{"formula": "C3NTa4", "sg": "#221", "xc": "r2SCAN", "surface energy of the easiest face's energetically favored termination at the upper limit of the C chemical potential [J m-2]": 1.44, "WF of the energetically favored termination of the easiest-to-form face at the C-rich end of the chemical potential range [eV]": 3.43}
{"formula": "Zr4C3As", "sg": "P63/mmc", "case": "rich: C", "xc": "PBEsol", "surface energy of the easiest face's energetically favored termination at the upper limit of the C chemical potential [J m-2]": 2.00, "electron work function for the energetically most favorable surface orientation and termination in the carbon-rich limit [eV]": 4.00}